Simulation summary

At the r2SCAN+D3(BJ) level, Pt$_{2}$SnSe$_{6}$ [P$\bar{3}$m1, #164] (+2% biaxial strain in the (0001) plane) shows a perpendicular strain ε$_{⊥}$ along the (0001) normal of -3.390 %. According to DFT (PBEsol), Ti$_{5}$C$_{2}$N$_{3}$ [R$\bar{3}$m, #166] (+2% biaxial strain in the (0001) plane) has a perpendicular strain ε$_{⊥}$ along the (0001) normal of -1.094 %. At the PBE+D3(BJ) level, In$_{4}$Te$_{2}$SeS [P3m1, #156] (-0.75% biaxial strain in the (0001) plane) shows a perpendicular strain ε$_{⊥}$ along the (0001) normal of 0.548 %. At the rev-vdW-DF2 level, ScGe$_{2}$SbTe$_{5}$ [P3m1, #156] (-1.5% biaxial strain in the (0001) plane) shows a perpendicular strain ε$_{⊥}$ along the (0001) normal of 1.184 %. According to PBE+D3(BJ), GaInSSe [P3m1, #156] (+3% biaxial strain in the (0001) plane) has a perpendicular strain ε$_{⊥}$ along the (0001) normal of -2.301 %. According to PBE+D3(BJ), Mo$_{4}$SSe$_{4}$Te$_{3}$ [P3m1, #156] (+1% biaxial strain in the (0001) plane) has a perpendicular strain ε$_{⊥}$ along the (0001) normal of -0.429 %. At the DFT (PBEsol) level, delta-WN (+1.6% biaxial strain in the (0001) plane) shows a perpendicular strain ε$_{⊥}$ along the (0001) normal of -1.236 %. According to DFT (PBEsol), Al$_{6}$Ni$_{4}$HfBa [P6/mmm, #191] (-1.2% biaxial strain in the (0001) plane) has a perpendicular strain ε$_{⊥}$ along the (0001) normal of 0.779 %. At the DFT (PBE) level, AuNi [R$\bar{3}$m, #166] (-3% biaxial strain in the (0001) plane) shows a perpendicular strain ε$_{⊥}$ along the (0001) normal of 2.796 %. At the PBE+D3(BJ) level, Ti$_{4}$HfSe$_{10}$ [P$\bar{3}$m1, #164] (-0.75% biaxial strain in the (0001) plane) shows a perpendicular strain ε$_{⊥}$ along the (0001) normal of 0.330 %. At the DFT (PBE) level, NbSi$_{5}$C$_{3}$Ge$_{3}$ [P3m1, #156] (+3.6% biaxial strain in the (0001) plane) shows a perpendicular strain ε$_{⊥}$ along the (0001) normal of -2.498 %. At the DFT (PBE) level, Ga3AlO6 [R3] (+1.5% biaxial strain in the (0001) plane) shows a perpendicular strain ε$_{⊥}$ along the (0001) normal of -0.946 %. According to DFT (PBE), Cd2SeTe [P3m1] (+1.6% biaxial strain in the (0001) plane) has a perpendicular strain ε$_{⊥}$ along the (0001) normal of -1.240 %. According to DFT (PBE), MoV$_{2}$TaCN$_{3}$ [P3m1, #156] (-2.4% biaxial strain in the (0001) plane) has a perpendicular strain ε$_{⊥}$ along the (0001) normal of 1.020 %. According to PBE+D3(BJ), Tl4Ga4S3Se5 [P3m1] (+2% biaxial strain in the (0001) plane) has a perpendicular strain ε$_{⊥}$ along the (0001) normal of -1.581 %. At the DFT (PBE) level, ferroelectric TaLiO$_{3}$ (-1.2% biaxial strain in the (0001) plane) shows a perpendicular strain ε$_{⊥}$ along the (0001) normal of 0.740 %. According to DFT (PBEsol), In$_{6}$HgAg [P$\bar{6}$m2, #187] (-0.5% biaxial strain in the (0001) plane) has a perpendicular strain ε$_{⊥}$ along the (0001) normal of 0.490 %. According to DFT (PBEsol), GaAlNAs [P3m1] (-1.6% biaxial strain in the (0001) plane) has a perpendicular strain ε$_{⊥}$ along the (0001) normal of 0.931 %. According to DFT (PBE), Ni$_{2}$Ge [P6$_{3}$/mmc, #194] (+2% biaxial strain in the (0001) plane) has a perpendicular strain ε$_{⊥}$ along the (0001) normal of -1.273 %. At the DFT (PBEsol) level, 413 MAX phase AlTi$_{4}$N$_{3}$ (+2% biaxial strain in the (0001) plane) shows a perpendicular strain ε$_{⊥}$ along the (0001) normal of -1.113 %. At the PBE+D3(BJ) level, Ga$_{3}$InTe$_{2}$Se$_{2}$ [P3m1, #156] (-4.5% biaxial strain in the (0001) plane) shows a perpendicular strain ε$_{⊥}$ along the (0001) normal of 3.208 %. At the r2SCAN meta-GGA level, Hg$_{3}$Cd$_{3}$S$_{5}$Se [P3m1, #156] (-3% biaxial strain in the (0001) plane) shows a perpendicular strain ε$_{⊥}$ along the (0001) normal of 2.832 %. According to DFT (PBE), Si$_{2}$CGe [R3m, #160] (-0.8% biaxial strain in the (0001) plane) has a perpendicular strain ε$_{⊥}$ along the (0001) normal of 0.653 %. According to DFT (PBEsol), 24R-SiC [R3m, #160] (-1.5% biaxial strain in the (0001) plane) has a perpendicular strain ε$_{⊥}$ along the (0001) normal of 0.328 %.